When the (10$\bar{1}$4) Lu1 Na1 O2 surface (No. 166) is calculated with r²SCAN, the surface energy is 0.89 J/m².

When the (201) Ca3 Mg5 Zn10 surface (No. 9) is calculated with r²SCAN, the surface energy is 0.94 J/m².

When the (11$\bar{2}$0) C4 Cu1 Ga7 Ta16 surface (No. 160) is calculated with r²SCAN, the surface energy is 2.58 J/m².

We ran r²SCAN on the (110) surface of Na2InAlSn4 (C2) and found that its surface energy is 0.46 J/m².

We ran r2SCAN+rVV10 on the (100) P4 Pd3 S2 surface (No. 14) and found that its surface energy is 0.25 J/m².

We ran PBEsol on the (02-21) surface of Pt2BeGa2 (P-3m1) and found that its surface energy is 1.43 J/m².

When the (10$\bar{1}$1) Ag3 Cd1 In4 surface (No. 166) is calculated with r2SCAN+rVV10, the surface energy is 0.58 J/m².

When the (101) Ir1 La1 Nd1 O6 Rh1 surface (No. 4) is calculated with r²SCAN, the surface energy is 1.60 J/m².

When the (10-17) surface of CaLa3Rh8 (R3m) is calculated with r²SCAN, the surface energy is 1.61 J/m².

We ran r²SCAN on the (11-20) surface of GeSiB38As38 (P3) (remark: may be polar) and found that its surface energy is 1.82 J/m².

We ran r²SCAN on the (0001) O6 Sr1 Te1 Zr1 surface (No. 149) (remark: may be polar) and found that its surface energy is 1.89 J/m².

When the (112) F3 H4 N1 Zn1 surface (No. 115) is calculated with r2SCAN+rVV10, the surface energy is 0.63 J/m².

When the (310) In1 Te1 surface (No. 221) is calculated with r2SCAN+rVV10 (remark: perhaps lowered by a distortion), the surface energy is 0.24 J/m².

We ran r²SCAN on the (100) Si10 Ta2 W3 surface (No. 12) and found that its surface energy is 2.45 J/m².

We ran r²SCAN on the (0001) Bi1 Cs4 Dy2 Pr1 S7 Se1 surface (No. 156) (remark: may be polar) and found that its surface energy is 1.08 J/m².

We ran r²SCAN on the (0001) Au1 Mg2 surface (No. 180) and found that its surface energy is 0.66 J/m².

When the (11$\bar{2}$1) Ba2 F6 Hg1 surface (No. 164) is calculated with r²SCAN (remark: perhaps lowered by a distortion), the surface energy is 0.37 J/m².

We ran r²SCAN on the (013) Gd1 H2 O2 Y1 surface (No. 26) and found that its surface energy is 0.92 J/m².

When the (001) surface of La2Nb12W3O37 (C2/m) is calculated with r²SCAN, the surface energy is 0.70 J/m².

When the (100) Al1 Ge1 O6 Ta1 surface (No. 102) is calculated with r²SCAN, the surface energy is 1.35 J/m².

We ran r2SCAN+rVV10 on the (0001) Cu1 Pt2 surface (No. 164) and found that its surface energy is 1.52 J/m².

We ran r²SCAN on the (11-20) surface of YCuZnAsP (P3m1) and found that its surface energy is 0.96 J/m².

When the (0001) C1 Ga3 Ta5 surface (No. 193) is calculated with r²SCAN, the surface energy is 2.73 J/m².

We ran r2SCAN+U on the (211) surface of MnRh2O4 (Fd-3m) (remark: may be polar) and found that its surface energy is 1.76 J/m².